InGaZnO4 (P2/m), Sn on Ga's site next to a vacancy of Zn, Ga and Zn ordered in rows, charge 0, spin 1/2, about C1 symmetry, nucleus: O with 3 In at 2.20 to 2.22 Å, with the most spin by HSE06 (remark: this charge is never the stable one) → principal ¹⁷O hyperfine value (smallest in size) 74.1 MHz, principal ¹⁷O hyperfine value (middle in size) 74.4 MHz, principal ¹⁷O hyperfine value (largest in size) -298 MHz, core-polarization part of the isotropic ¹⁷O hyperfine coupling 108 MHz
dipolar dissociation (DD) channel e⁻ + Mo(PF3)4 → [PF3]⁻ + [Mo(PF3)3]⁺ + e⁻ (gas phase) by r2SCAN-D4//ωB97X-D3(BJ) (remark: not checked against measurements) → thermochemical threshold energy at 0 K 9.84 eV